Calculated properties

With RPBE, we obtain for the (101) face of orthorhombic MgCuZn (No. 74) a DFT-RPBE adsorption energy E_ads of H of -0.04 eV, an E_ads of CO (RPBE) of -0.51 eV and a RPBE adsorption energy of H relative to that of CO of 0.47 eV. Calculations on the (116) surface of NbGa2 (I41/amd) with RPBE yield a DFT-RPBE adsorption energy E_ads of H of -0.23 eV, a DFT-RPBE adsorption energy E_ads of N of -0.71 eV and a hydrogen adsorption energy minus nitrogen adsorption energy calculated with the RPBE functional of 0.48 eV. With RPBE, we obtain for the (001) face of tetragonal NdRh4Ga4 (No. 129) a DFT-RPBE adsorption energy E_ads of H of -0.63 eV, an E_ads of CH3 (RPBE) of 0.28 eV and a RPBE adsorption energy of H relative to that of CH3 of -0.91 eV. With RPBE, we obtain for the (101) face of orthorhombic ZrGeSb (No. 62) a DFT-RPBE adsorption energy E_ads of H of -0.35 eV, an E_ads of CH3 (RPBE) of 0.57 eV and a RPBE adsorption energy of H relative to that of CH3 of -0.92 eV. With RPBE, we obtain for the (100) face of orthorhombic Ca3Mg4Si4 (No. 71) a DFT-RPBE adsorption energy E_ads of H of -0.21 eV. Calculations on the (100) face of monoclinic W3ReGeAs5 (No. 8) with RPBE yield a DFT-RPBE adsorption energy E_ads of H of -0.47 eV, a DFT-RPBE adsorption energy E_ads of S of -1.16 eV and a hydrogen adsorption energy minus sulfur adsorption energy calculated with the RPBE functional of 0.69 eV. With RPBE, we obtain for the (100) face of cubic PdAs2 (No. 205) a DFT-RPBE adsorption energy E_ads of H of 0.02 eV, an E_ads of CO (RPBE) of -0.23 eV and a RPBE adsorption energy of H relative to that of CO of 0.24 eV. Calculations on the (110) face of tetragonal ZrPdAu (No. 107) with RPBE yield a DFT-RPBE adsorption energy E_ads of H of -0.14 eV. With RPBE, we obtain for the (001) face of tetragonal ThOsSi (No. 129) a DFT-RPBE adsorption energy E_ads of H of -0.23 eV. With RPBE, we obtain for the (110) surface of Ru2FeSi (Fm-3m) a DFT-RPBE adsorption energy E_ads of H of -0.58 eV, an E_ads of CH3 (RPBE) of 0.59 eV and a RPBE adsorption energy of H relative to that of CH3 of -1.18 eV. With RPBE, we obtain for the (021) face of orthorhombic ZrSi2 (No. 63) a DFT-RPBE adsorption energy E_ads of H of -0.45 eV, a DFT-RPBE adsorption energy E_ads of N of -0.74 eV and a hydrogen adsorption energy minus nitrogen adsorption energy calculated with the RPBE functional of 0.30 eV. With RPBE, we obtain for the (001) face of tetragonal TaPt5Si (No. 123) a DFT-RPBE adsorption energy E_ads of H of -0.21 eV, an E_ads of CO (RPBE) of -0.38 eV and a RPBE adsorption energy of H relative to that of CO of 0.17 eV. Calculations on the (001) face of orthorhombic Cu2Al (No. 63) with RPBE yield a DFT-RPBE adsorption energy E_ads of H of 0.08 eV, an E_ads of CH3 (RPBE) of 1.12 eV and a RPBE adsorption energy of H relative to that of CH3 of -1.04 eV. With RPBE, we obtain for the (0001) face of rhombohedral MgRh2Sn3 (No. 160) a DFT-RPBE adsorption energy E_ads of H of -0.13 eV, an E_ads of CO (RPBE) of -1.13 eV and a RPBE adsorption energy of H relative to that of CO of 1.00 eV. With RPBE, we obtain for the (001) surface of ZrPt5P (P4/mmm) a DFT-RPBE adsorption energy E_ads of H of -0.13 eV. Calculations on the (103) surface of LuNi2Si2 (I4/mmm) with RPBE yield a DFT-RPBE adsorption energy E_ads of H of -0.24 eV, a DFT-RPBE adsorption energy E_ads of N of -0.75 eV and a hydrogen adsorption energy minus nitrogen adsorption energy calculated with the RPBE functional of 0.51 eV.